Relaxed structures from a DFT study of these cases:
- Ti on Si's site with added H near the interface of nitrided SiO2 on the polar faces of 4H-SiC
- Ti on Si's site near the interface of nitrided SiO2 on the polar faces of 4H-SiC

They can include metastable forms and reference structures, such as a clean host or a free molecule. Learned potentials proposed many of the starting structures, and made any amorphous part.

A periodic cell (C83H3N13O62Si121Ti), relaxed in r2SCAN:
283
Lattice="11.0972 0 0 -0.4268 11.089 0 -0.4669 -0.38 26.8402" pbc="T T T"
C 7.984 0.708 0.542
C 2.023 2.065 0.715
C 3.284 7.295 0.694
C 0.206 7.955 0.686
C 10.127 2.946 0.795
C 6.338 6.523 0.756
N 5.002 1.384 0.921
C 1.213 5.065 0.863
N 8.372 8.793 0.886
N 5.403 9.572 0.865
N 2.447 10.256 0.941
N 10.541 10.977 0.897
N 7.091 3.615 0.969
N 4.19 4.291 0.972
N 9.247 5.832 1.005
Si 9.726 1.142 1.307
Si 6.678 1.909 1.348
Si 5.025 7.86 1.28
Si 1.992 8.557 1.331
Si 10.044 9.295 1.294
Si 7.101 10.014 1.253
Si 1.574 0.33 1.36
Si 3.755 2.595 1.361
Si 0.761 3.339 1.424
Si 8.773 4.143 1.428
Si 5.839 4.784 1.434
Si 2.942 5.521 1.426
Si 8.046 7.083 1.403
Si 4.137 10.764 1.36
Si -0.161 6.257 1.464
C 1.575 0.384 3.249
C 9.681 1.14 3.211
C 6.707 1.863 3.239
C 4.991 7.78 3.198
C 1.99 8.503 3.229
C 10.123 9.246 3.209
C 7.126 10.035 3.184
C 4.14 10.74 3.248
C 3.711 2.598 3.257
C 0.743 3.341 3.291
C 8.828 4.095 3.295
C 5.853 4.836 3.3
C 2.88 5.571 3.293
C -0.122 6.295 3.314
C 7.977 7.064 3.278
Si 8.834 10.493 3.844
Si 6.274 0.147 3.876
Si 3.285 0.875 3.889
Si 0.297 1.611 3.882
Si 8.404 2.36 3.886
Si 5.425 3.096 3.895
Si 2.451 3.836 3.91
Si 10.543 4.569 3.918
Si 7.554 5.336 3.92
Si 4.58 6.07 3.905
Si 1.588 6.793 3.906
Si 9.687 7.545 3.903
Si 6.696 8.304 3.859
Si 3.708 9.012 3.863
Si 0.719 9.745 3.872
C 6.275 0.145 5.779
C 3.289 0.879 5.784
C 0.297 1.614 5.774
C 8.408 2.359 5.779
C 5.433 3.101 5.783
C 2.445 3.841 5.793
C 10.543 4.578 5.796
C 7.554 5.332 5.801
C 4.577 6.07 5.794
C 1.585 6.796 5.797
C 9.685 7.543 5.789
C 6.692 8.29 5.77
C 3.709 9.01 5.772
C 0.724 9.742 5.77
C 8.833 10.486 5.751
Si 1.579 0.377 6.394
Si 9.685 1.119 6.386
Si 6.704 1.867 6.413
Si 3.729 2.608 6.401
Si 0.73 3.345 6.398
Si 8.829 4.092 6.403
Si 5.849 4.831 6.42
Si 2.873 5.569 6.415
Si -0.132 6.311 6.408
Si 7.976 7.057 6.417
Si 4.991 7.791 6.418
Si 2.005 8.518 6.418
Si 10.114 9.263 6.404
Si 7.126 10.005 6.405
Si 4.141 10.736 6.409
C 1.582 0.375 8.281
C 9.682 1.116 8.265
C 6.703 1.87 8.306
C 3.739 2.613 8.276
C 0.727 3.351 8.275
C 8.823 4.097 8.277
C 5.846 4.83 8.311
C 2.875 5.568 8.298
C -0.137 6.317 8.287
C 7.978 7.053 8.312
C 4.989 7.786 8.314
C 2.003 8.516 8.316
C 10.115 9.263 8.297
C 7.125 10.002 8.304
C 4.141 10.735 8.307
Si -0.132 -0.1 8.918
Si 7.983 0.637 8.935
Si 4.994 1.373 8.938
Si 2.035 2.106 8.861
Si 10.09 2.847 8.862
Si 7.128 3.6 8.936
Si 4.143 4.332 8.95
Si 1.159 5.104 8.892
Si 9.264 5.813 8.932
Si 6.27 6.554 8.947
Si 0.289 8.03 8.95
Si 8.411 8.779 8.943
Si 2.435 10.237 8.948
Si 3.285 7.286 8.961
Si 5.419 9.504 8.952
C 2.069 2.173 10.692
C 10.082 2.848 10.714
C 10.902 -0.111 10.796
C 7.974 0.644 10.837
C 4.989 1.373 10.84
C 7.135 3.604 10.833
C 1.156 5.125 10.758
C 9.267 5.809 10.836
C 6.274 6.551 10.845
C 8.41 8.777 10.842
C 2.474 10.183 10.84
C 4.154 4.339 10.864
C 3.28 7.267 10.872
C 0.277 8.025 10.862
C 5.422 9.49 10.858
Si 0.727 3.357 11.154
Si 9.693 1.158 11.439
Si 8.861 4.073 11.44
Si 7.985 7.051 11.447
Si 6.694 1.882 11.451
Si 3.713 2.615 11.474
Si 5.867 4.832 11.485
Si 2.844 5.542 11.497
Si -0.127 6.288 11.493
Si 4.985 7.757 11.503
Si 1.983 8.49 11.503
Si 10.112 9.278 11.486
Si 7.124 10.005 11.467
Si 4.149 10.731 11.483
Ti 1.579 0.435 11.567
C 0.742 3.303 12.885
C 9.728 1.174 13.342
C 6.685 1.888 13.323
C 7.997 7.059 13.314
C 3.686 2.605 13.397
C 8.901 4.053 13.361
C 5.903 4.835 13.4
C 2.824 5.503 13.435
C -0.13 6.253 13.447
C 4.968 7.726 13.427
C 1.964 8.488 13.395
C 10.12 9.312 13.406
C 7.115 10.013 13.357
C 4.135 10.717 13.384
C 1.586 0.417 13.708
Si 8.41 2.362 13.934
Si 2.213 3.738 13.903
Si -0.374 4.384 13.901
Si 7.66 5.332 13.935
Si 6.262 0.163 13.968
Si 0.357 1.836 13.961
Si 5.427 3.131 14.005
Si 9.676 7.581 13.974
Si 6.699 8.266 13.985
Si 3.682 8.982 13.953
Si 8.812 10.555 13.958
Si 3.336 0.887 14.088
Si 4.552 5.965 14.064
Si 1.564 6.726 14.097
Si 0.719 9.74 14.14
C 0.724 3.337 15.209
H 6.712 8.26 15.466
O 8.413 2.197 15.576
O 7.943 5.445 15.552
O 3.484 8.923 15.578
O 8.584 10.741 15.597
N 6.335 0.415 15.713
O 3.689 0.983 15.699
O 4.553 5.684 15.706
N 9.506 7.761 15.689
N 5.408 3.117 15.767
N 1.63 6.764 15.881
N 0.739 9.383 15.877
Si 7.957 0.758 16.21
Si 5.112 1.483 16.331
H 0.705 3.327 16.298
Si 2.14 8.399 16.326
Si 8.983 6.305 16.447
Si 5.016 4.503 16.744
O 10.349 5.422 16.72
Si -0.624 8.745 16.739
Si 0.607 6.226 17.198
O 6.119 5.178 17.735
O 7.95 0.875 17.79
O 3.913 3.93 17.831
O 8.227 6.763 17.77
O 0.023 7.648 17.761
O 2.615 8.354 17.849
O 4.976 1.548 17.949
O 9.747 9.661 17.861
Si 6.875 6.353 18.541
O 1.16 5.625 18.625
O 5.96 7.683 18.697
O 0.288 0.634 18.825
Si 4.011 2.596 18.763
O 2.541 1.956 18.945
Si 10.011 10.463 19.235
Si 7.631 0.392 19.29
O 6.038 10.346 19.329
O 2.072 10.39 19.348
Si 2.479 8.826 19.373
Si 1.737 0.716 19.554
O 9.011 -0.23 19.815
Si 5.545 8.843 19.751
O 7.431 5.816 19.953
Si 0.684 6.358 20.036
O 3.957 8.78 20.017
O 7.405 1.74 20.149
O 10.142 6.212 20.128
O 1.441 7.815 20.114
O 4.607 2.836 20.236
O -0.374 9.8 20.572
Si 8.803 5.523 20.764
O 8.923 3.895 20.876
O 6.246 8.45 21.146
O 1.443 0.847 21.158
Si 7.913 2.714 21.353
O 1.189 5.63 21.4
Si 5.12 2.628 21.751
Si 0.218 10.673 21.829
O 6.542 3.39 21.916
O 5.426 1.08 22.15
O 8.572 6.144 22.229
O 7.604 10.426 22.172
O 8.645 1.841 22.508
Si 6.609 9.208 22.51
O 10.535 0.066 22.767
O 3.98 3.127 22.766
O 1.263 9.904 22.803
Si 8.978 0.334 23.006
Si 1.289 5.78 23.002
O 5.305 9.813 23.241
O 2.343 6.924 23.441
Si 5.277 0.241 23.528
Si 7.725 6.613 23.5
O 7.329 8.166 23.467
O 1.825 4.377 23.572
O 6.393 5.705 23.667
O -0.104 6.134 23.731
O 3.718 0.228 23.874
Si 3.182 3.667 24.052
Si 2.035 10.36 24.161
O 8.635 0.017 24.575
O 4.586 7.321 24.69
O 6.144 0.868 24.767
O 4.198 4.684 24.793
Si 5.294 5.867 24.83
O 8.63 6.535 24.817
Si 2.988 7.526 24.787
O 2.571 9.06 24.934
O 1.502 0.133 25.126
O 2.65 2.533 25.076
Si 10.123 6.056 25.094
O -0.056 2.162 25.205
O 8.266 2.374 25.346
Si 7.603 0.869 25.509
O 9.982 4.472 25.458
Si 1.42 1.655 25.681
Si 9.732 2.915 25.817
O 2.525 6.704 26.117
O -0.289 7.151 26.116
O 6.132 5.875 26.206
H 0.791 4.691 26.613

A periodic cell (C83H3N13O62Si121Ti, charge +1, net moment 1 μB), relaxed in r2SCAN:
283
Lattice="11.0972 0 0 -0.4268 11.089 0 -0.4669 -0.38 26.8402" pbc="T T T"
C 7.985 0.705 0.543
C 2.021 2.06 0.719
C 3.281 7.291 0.694
C 0.204 7.952 0.685
C 10.126 2.943 0.796
C 6.338 6.519 0.751
N 5 1.379 0.925
C 1.211 5.058 0.865
N 8.373 8.791 0.889
N 5.4 9.572 0.87
N 2.445 10.253 0.949
N 10.541 10.974 0.903
N 7.089 3.611 0.967
N 4.187 4.284 0.976
N 9.245 5.828 1.004
Si 7.101 10.013 1.247
Si 9.726 1.14 1.304
Si 6.678 1.905 1.34
Si 5.023 7.856 1.272
Si 1.988 8.554 1.331
Si 10.044 9.292 1.292
Si 1.573 0.327 1.359
Si 3.752 2.588 1.359
Si 0.759 3.332 1.424
Si 8.771 4.139 1.42
Si 5.837 4.78 1.427
Si 2.94 5.517 1.421
Si 8.045 7.08 1.397
Si 4.134 10.762 1.359
Si -0.162 6.252 1.457
C 9.682 1.138 3.218
C 6.706 1.86 3.235
C 4.989 7.775 3.195
C 1.986 8.501 3.237
C 10.124 9.243 3.215
C 7.125 10.032 3.182
C 1.574 0.38 3.258
C 3.708 2.591 3.264
C 0.74 3.334 3.298
C 8.825 4.092 3.291
C 5.851 4.832 3.297
C 2.878 5.566 3.292
C -0.124 6.29 3.31
C 7.975 7.061 3.274
C 4.136 10.738 3.255
Si 8.831 10.489 3.838
Si 6.276 0.145 3.868
Si 3.279 0.87 3.894
Si 0.299 1.604 3.887
Si 8.401 2.359 3.877
Si 5.426 3.094 3.887
Si 2.45 3.833 3.905
Si 10.538 4.566 3.91
Si 7.551 5.333 3.912
Si 4.579 6.066 3.898
Si 1.585 6.786 3.899
Si 9.685 7.538 3.894
Si 6.695 8.301 3.852
Si 3.708 9.006 3.857
Si 0.719 9.745 3.877
C 8.831 10.483 5.749
C 6.277 0.143 5.773
C 3.281 0.873 5.812
C 0.299 1.606 5.802
C 8.404 2.36 5.773
C 5.433 3.099 5.777
C 2.443 3.837 5.792
C 10.537 4.576 5.79
C 7.551 5.329 5.796
C 4.575 6.066 5.792
C 1.581 6.787 5.792
C 9.682 7.535 5.782
C 6.69 8.286 5.768
C 3.709 9.004 5.771
C 0.725 9.745 5.8
Si 1.577 0.374 6.422
Si 9.67 1.118 6.372
Si 6.702 1.865 6.405
Si 3.735 2.612 6.389
Si 0.725 3.353 6.385
Si 8.824 4.091 6.396
Si 5.849 4.829 6.413
Si 2.873 5.564 6.41
Si -0.135 6.307 6.4
Si 7.972 7.051 6.409
Si 4.993 7.784 6.414
Si 2.008 8.501 6.404
Si 10.103 9.25 6.39
Si 7.125 10 6.399
Si 4.152 10.728 6.394
C 9.655 1.125 8.25
C 6.695 1.871 8.301
C 3.757 2.62 8.264
C 0.712 3.369 8.262
C 8.82 4.096 8.274
C 5.848 4.828 8.307
C 2.875 5.557 8.297
C -0.142 6.317 8.283
C 7.973 7.044 8.307
C 4.991 7.779 8.314
C 2.004 8.482 8.3
C 10.1 9.237 8.281
C 7.129 9.997 8.3
C 4.168 10.729 8.291
C 1.579 0.371 8.44
Si 2.056 2.216 8.837
Si 7.959 0.637 8.937
Si 4.997 1.373 8.939
Si 10.08 2.851 8.861
Si 7.125 3.6 8.936
Si 1.154 5.118 8.896
Si 9.259 5.81 8.932
Si 6.271 6.548 8.948
Si 0.285 8.021 8.949
Si 8.396 8.759 8.945
Si 2.527 10.143 8.914
Si 10.416 10.95 8.891
Si 4.156 4.339 8.956
Si 3.295 7.262 8.964
Si 5.437 9.49 8.955
Ti 1.587 0.397 10.667
C 2.087 2.273 10.685
C 10.079 2.847 10.712
C 10.806 -0.137 10.783
C 7.955 0.648 10.834
C 4.978 1.372 10.838
C 7.132 3.604 10.833
C 1.149 5.139 10.762
C 9.264 5.809 10.836
C 6.273 6.549 10.844
C 8.404 8.763 10.841
C 2.547 10.115 10.826
C 4.165 4.34 10.868
C 3.283 7.251 10.871
C 0.277 8.032 10.858
C 5.436 9.485 10.858
Si 0.707 3.38 11.162
Si 9.668 1.165 11.441
Si 8.855 4.076 11.443
Si 7.978 7.045 11.45
Si 6.685 1.885 11.453
Si 3.724 2.626 11.49
Si 5.869 4.835 11.491
Si 2.847 5.536 11.503
Si -0.134 6.295 11.497
Si 4.987 7.753 11.506
Si 1.988 8.466 11.505
Si 10.098 9.263 11.491
Si 7.128 10.001 11.469
Si 4.172 10.728 11.49
C 0.746 3.318 12.889
C 9.72 1.174 13.331
C 6.68 1.891 13.323
C 7.994 7.06 13.314
C 3.685 2.613 13.4
C 8.9 4.055 13.361
C 5.904 4.838 13.402
C 2.824 5.506 13.437
C -0.132 6.259 13.448
C 4.966 7.729 13.427
C 1.965 8.491 13.386
C 10.114 9.314 13.397
C 7.114 10.014 13.356
C 4.13 10.721 13.381
C 1.569 0.436 13.89
Si 0.334 1.838 13.936
Si 8.405 2.365 13.936
Si 2.216 3.745 13.91
Si -0.38 4.394 13.908
Si 7.659 5.334 13.941
Si 6.264 0.168 13.974
Si 5.431 3.138 14.015
Si 9.669 7.583 13.978
Si 6.697 8.268 13.989
Si 3.681 8.985 13.953
Si 8.809 10.557 13.957
Si 3.358 0.903 14.096
Si 4.552 5.969 14.07
Si 1.564 6.729 14.102
Si 0.707 9.717 14.13
C 0.722 3.347 15.206
H 6.708 8.263 15.47
O 8.421 2.196 15.573
O 7.948 5.446 15.553
O 3.48 8.935 15.574
O 8.593 10.745 15.594
N 6.345 0.419 15.714
O 3.71 0.991 15.702
O 4.551 5.685 15.708
N 9.5 7.768 15.688
N 5.418 3.124 15.771
N 1.633 6.772 15.879
N 0.734 9.38 15.863
Si 7.967 0.759 16.217
Si 5.129 1.491 16.344
H 0.698 3.301 16.294
Si 2.143 8.405 16.33
Si 8.986 6.308 16.451
O 10.358 5.428 16.704
Si -0.632 8.752 16.742
Si 5.022 4.51 16.754
Si 0.611 6.232 17.202
O 6.127 5.188 17.733
O 7.957 0.878 17.793
O 3.919 3.932 17.834
O 8.237 6.764 17.775
O 0.023 7.655 17.754
O 2.614 8.366 17.849
O 9.75 9.674 17.859
O 4.989 1.557 17.958
Si 6.883 6.359 18.549
O 1.163 5.632 18.623
O 5.973 7.692 18.695
O 0.3 0.637 18.823
Si 4.02 2.602 18.775
O 2.552 1.958 18.951
Si 10.019 10.47 19.239
Si 7.638 0.398 19.299
O 6.045 10.351 19.332
Si 2.486 8.831 19.38
O 2.082 10.395 19.354
Si 1.745 0.72 19.562
O 9.02 -0.222 19.819
Si 5.554 8.847 19.754
O 7.437 5.818 19.957
Si 0.69 6.36 20.043
O 3.965 8.778 20.015
O 10.148 6.214 20.129
O 1.447 7.816 20.112
O 7.412 1.748 20.152
O 4.618 2.847 20.244
O -0.365 9.801 20.57
Si 8.81 5.526 20.769
O 8.931 3.899 20.882
O 6.254 8.45 21.148
O 1.446 0.849 21.163
Si 7.922 2.717 21.36
O 1.198 5.63 21.402
Si 5.128 2.631 21.76
Si 0.224 10.671 21.832
O 6.552 3.39 21.928
O 5.429 1.08 22.152
O 8.578 6.151 22.232
O 7.601 10.433 22.173
O 8.658 1.842 22.512
Si 6.612 9.211 22.512
O 10.54 0.056 22.771
O 3.987 3.127 22.775
O 1.269 9.901 22.804
Si 8.984 0.333 23.006
Si 1.296 5.778 23.005
O 5.304 9.81 23.241
O 2.352 6.92 23.445
Si 5.277 0.239 23.527
Si 7.727 6.618 23.5
O 7.335 8.172 23.472
O 1.828 4.374 23.577
O 6.391 5.714 23.664
O -0.098 6.135 23.733
O 3.72 0.228 23.88
Si 3.186 3.666 24.057
Si 2.038 10.357 24.163
O 8.641 0.018 24.577
O 4.587 7.323 24.715
O 6.144 0.864 24.771
O 4.199 4.686 24.802
Si 5.297 5.867 24.831
O 8.63 6.533 24.819
Si 2.989 7.525 24.792
O 2.57 9.059 24.943
O 1.505 0.129 25.131
O 2.653 2.534 25.087
Si 10.124 6.055 25.09
O -0.055 2.159 25.208
O 8.265 2.375 25.35
Si 7.604 0.868 25.502
O 9.986 4.472 25.464
Si 1.422 1.652 25.678
Si 9.733 2.914 25.813
O 2.513 6.702 26.122
O -0.29 7.149 26.119
O 6.141 5.865 26.206
H 0.789 4.678 26.615

A periodic cell (C83H3N13O62Si121Ti, charge +2), relaxed in r2SCAN:
283
Lattice="11.0972 0 0 -0.4268 11.089 0 -0.4669 -0.38 26.8402" pbc="T T T"
C 7.987 0.706 0.55
C 2.025 2.063 0.724
C 3.285 7.292 0.698
C 0.208 7.953 0.692
C 10.13 2.944 0.804
C 6.342 6.519 0.76
N 5.005 1.383 0.932
C 1.216 5.061 0.873
N 8.376 8.79 0.896
N 5.406 9.572 0.874
N 10.543 10.975 0.909
N 7.095 3.613 0.982
N 4.194 4.288 0.984
N 9.251 5.828 1.017
N 2.449 10.255 0.952
Si 9.729 1.141 1.308
Si 6.682 1.907 1.349
Si 5.028 7.856 1.275
Si 1.993 8.555 1.331
Si 10.047 9.293 1.296
Si 7.105 10.013 1.251
Si 1.576 0.33 1.361
Si 3.756 2.593 1.362
Si 0.763 3.335 1.429
Si 8.777 4.14 1.431
Si 5.843 4.782 1.438
Si 2.945 5.519 1.427
Si 8.05 7.08 1.404
Si 4.139 10.763 1.359
Si -0.158 6.253 1.466
C 9.685 1.14 3.223
C 6.71 1.862 3.25
C 4.994 7.776 3.202
C 1.992 8.501 3.238
C 10.126 9.244 3.221
C 7.13 10.033 3.19
C 1.577 0.384 3.26
C 3.712 2.596 3.268
C 0.745 3.338 3.305
C 8.832 4.092 3.307
C 5.856 4.832 3.312
C 2.882 5.567 3.303
C -0.119 6.29 3.325
C 7.981 7.06 3.287
C 4.142 10.739 3.255
Si 8.838 10.493 3.843
Si 6.278 0.145 3.871
Si 3.286 0.874 3.889
Si 0.3 1.609 3.887
Si 8.407 2.359 3.887
Si 5.425 3.094 3.897
Si 2.453 3.833 3.914
Si 10.547 4.565 3.923
Si 7.558 5.332 3.921
Si 4.582 6.067 3.904
Si 1.591 6.789 3.904
Si 9.692 7.541 3.903
Si 6.7 8.302 3.853
Si 3.712 9.01 3.855
Si 0.723 9.746 3.872
C 6.28 0.144 5.781
C 3.29 0.878 5.797
C 0.301 1.614 5.796
C 8.411 2.358 5.793
C 5.428 3.098 5.798
C 2.445 3.838 5.811
C 10.548 4.573 5.814
C 7.56 5.326 5.815
C 4.577 6.066 5.805
C 1.587 6.792 5.804
C 9.691 7.538 5.801
C 6.697 8.286 5.772
C 3.714 9.008 5.772
C 0.729 9.746 5.784
C 8.838 10.49 5.763
Si 1.585 0.381 6.402
Si 9.687 1.123 6.391
Si 6.704 1.865 6.405
Si 3.725 2.604 6.409
Si 0.734 3.343 6.407
Si 8.836 4.086 6.41
Si 5.852 4.828 6.414
Si 2.871 5.565 6.417
Si -0.124 6.305 6.411
Si 7.979 7.054 6.408
Si 4.997 7.789 6.405
Si 2.01 8.516 6.4
Si 10.117 9.262 6.394
Si 7.13 10.003 6.392
Si 4.148 10.734 6.393
C 1.59 0.383 8.325
C 9.686 1.127 8.294
C 6.701 1.871 8.309
C 3.728 2.609 8.308
C 0.731 3.35 8.308
C 8.834 4.09 8.306
C 5.85 4.827 8.315
C 2.869 5.562 8.32
C -0.127 6.309 8.311
C 7.981 7.051 8.314
C 4.995 7.784 8.309
C 2.007 8.511 8.304
C 10.117 9.261 8.297
C 7.13 9.999 8.3
C 4.152 10.735 8.301
Si -0.136 -0.108 8.905
Si 7.974 0.634 8.915
Si 4.996 1.371 8.928
Si 2.024 2.125 8.905
Si 10.112 2.856 8.897
Si 7.13 3.599 8.929
Si 4.151 4.333 8.943
Si 1.157 5.086 8.92
Si 9.263 5.816 8.928
Si 6.272 6.553 8.935
Si 3.292 7.287 8.937
Si 0.296 8.033 8.928
Si 8.411 8.776 8.929
Si 5.425 9.5 8.934
Si 2.457 10.221 8.913
C 10.894 -0.119 10.796
C 7.952 0.639 10.823
C 4.988 1.373 10.842
C 2.042 2.204 10.794
C 10.114 2.859 10.802
C 7.137 3.604 10.839
C 1.151 5.107 10.838
C 9.264 5.815 10.842
C 6.273 6.553 10.842
C 3.289 7.273 10.849
C 0.283 8.038 10.844
C 8.407 8.776 10.837
C 5.428 9.486 10.849
C 2.52 10.145 10.806
C 4.163 4.341 10.864
Si 0.726 3.379 11.331
Ti 1.625 0.355 11.449
Si 9.658 1.133 11.378
Si 6.691 1.886 11.445
Si 8.847 4.088 11.436
Si 7.976 7.055 11.439
Si 3.735 2.623 11.464
Si 5.872 4.839 11.478
Si 2.871 5.567 11.463
Si -0.138 6.324 11.465
Si 4.989 7.759 11.488
Si 1.991 8.473 11.481
Si 10.102 9.268 11.47
Si 7.119 9.995 11.454
Si 4.17 10.727 11.469
C 0.709 3.23 13.231
C 9.643 1.111 13.296
C 6.691 1.89 13.322
C 7.983 7.067 13.31
C 7.087 10 13.348
C 3.721 2.61 13.398
C 8.875 4.068 13.379
C 5.901 4.842 13.399
C 2.852 5.558 13.376
C -0.136 6.322 13.401
C 4.962 7.735 13.418
C 1.968 8.477 13.374
C 10.106 9.313 13.392
C 4.13 10.724 13.372
Si 0.265 1.511 13.614
C 1.603 0.352 13.658
Si 8.393 2.363 13.945
Si 2.425 3.847 13.86
Si 10.585 4.591 13.884
Si 7.628 5.359 13.949
Si 3.679 8.985 13.949
Si 6.257 0.165 13.973
Si 5.464 3.141 14.027
Si 9.643 7.608 13.975
Si 6.68 8.266 13.988
Si 8.763 10.497 13.96
Si 3.354 0.89 14.075
Si 4.572 5.99 14.063
Si 1.57 6.741 14.097
Si 0.71 9.674 14.129
C 0.843 3.748 14.849
H 6.695 8.261 15.469
O 8.447 2.176 15.571
H 0.623 2.967 15.589
O 7.937 5.459 15.554
O 3.477 8.936 15.567
O 8.567 10.731 15.585
N 6.325 0.424 15.707
O 3.671 0.998 15.681
O 4.526 5.668 15.689
N 9.491 7.776 15.681
N 5.414 3.121 15.773
N 1.634 6.766 15.863
N 0.738 9.379 15.854
Si 7.947 0.747 16.227
Si 5.101 1.486 16.343
Si 2.144 8.4 16.333
Si 8.977 6.321 16.459
O 10.355 5.424 16.661
Si -0.631 8.757 16.74
Si 5.014 4.512 16.763
Si 0.609 6.222 17.196
O 6.12 5.207 17.717
O 0.015 7.644 17.733
O 7.938 0.874 17.794
O 3.912 3.926 17.83
O 8.231 6.773 17.779
O 2.612 8.346 17.845
O 9.761 9.681 17.85
O 4.957 1.545 17.948
O 1.149 5.621 18.613
Si 6.874 6.369 18.561
O 5.961 7.697 18.697
O 0.28 0.646 18.828
Si 4.002 2.595 18.783
O 2.531 1.957 18.936
Si 10.013 10.469 19.247
Si 7.621 0.391 19.31
O 2.058 10.388 19.316
O 6.021 10.355 19.325
Si 2.471 8.828 19.378
Si 1.732 0.717 19.56
O 9.001 -0.25 19.805
Si 5.538 8.851 19.763
O 7.431 5.814 19.956
Si 0.679 6.348 20.048
O 3.948 8.781 20.014
O 10.139 6.203 20.116
O 1.427 7.81 20.094
O 7.411 1.745 20.15
O 4.608 2.833 20.242
O -0.368 9.804 20.571
Si 8.804 5.519 20.776
O 8.923 3.894 20.875
O 6.245 8.458 21.15
O 1.455 0.839 21.16
Si 7.913 2.717 21.364
O 1.192 5.63 21.405
Si 5.12 2.628 21.767
Si 0.222 10.672 21.841
O 6.541 3.396 21.916
O 5.429 1.081 22.158
O 8.577 6.146 22.233
O 7.602 10.433 22.17
O 8.645 1.844 22.516
Si 6.613 9.213 22.518
O 10.535 0.07 22.764
O 3.976 3.129 22.771
O 1.264 9.899 22.81
Si 8.978 0.336 23.012
Si 1.295 5.778 23.013
O 5.307 9.813 23.248
O 2.354 6.919 23.445
Si 5.276 0.24 23.537
Si 7.728 6.616 23.507
O 7.34 8.17 23.467
O 1.824 4.373 23.579
O 6.395 5.711 23.671
O -0.099 6.137 23.736
O 3.716 0.226 23.879
Si 3.183 3.666 24.062
Si 2.037 10.355 24.171
O 8.635 0.017 24.58
O 4.591 7.321 24.717
O 6.143 0.868 24.777
O 4.201 4.683 24.801
Si 5.299 5.864 24.838
O 8.633 6.536 24.824
Si 2.992 7.522 24.795
O 2.571 9.056 24.946
O 1.503 0.129 25.137
O 2.654 2.532 25.089
Si 10.127 6.056 25.097
O -0.055 2.159 25.214
O 8.267 2.375 25.356
Si 7.603 0.87 25.51
O 9.988 4.474 25.47
Si 1.422 1.652 25.683
Si 9.735 2.916 25.82
O 2.519 6.698 26.125
O -0.287 7.148 26.126
O 6.141 5.86 26.215
H 0.792 4.685 26.623
